transition-state theory on ωB97M-V//r2SCAN+rVV10 with a CCSD(T) cluster correction run on silanol-terminated alpha-cristobalite SiO2 (101) surface, 4.9 OH nm⁻², all single silanols, etch step (*O)3SiF + HF(g) + NH3(g) → (*O)2SiF2 + *OH + NH3(g) (HF breaking the Si-O back bond, with NH3 as the proton's relay), simulation cell with a 1.63 nm² cross-section parallel to the surface (remark: r2SCAN+rVV10 missed its lab check on barriers; the products lie above the transition state) finished: log10 of the kinetic constant in s⁻¹ for the adsorbed molecule passing over the barrier at 25 °C = -5.7, log10 of the kinetic constant in s⁻¹ for the adsorbed molecule passing over the barrier at 250 °C = 2.2, log10 of the kinetic constant in s⁻¹ for the adsorbed molecule passing over the barrier at 600 °C = 6.4
transition-state theory on rev-vdW-DF2//r2SCAN+rVV10 run on bare GaN(000-1)-2×2 surface with Ga adatoms, reaction B(C2H5)3(g) → B(C2H5)2* + C2H5* (dissociative adsorption; B(C2H5)2 goes to the N rest atom and C2H5 to the Ga adatom) at an adatom and the nearest rest atom (bare Ga and bare N), cell cross-section 1.05 nm² parallel to the surface (remark: r2SCAN+rVV10 missed its lab check on barriers) finished: log10[k(700 °C)/s⁻¹], starting from the adsorbed state = 10.9, log10[k(900 °C)/s⁻¹], starting from the adsorbed state = 11.3, log10[k(1100 °C)/s⁻¹], starting from the adsorbed state = 11.6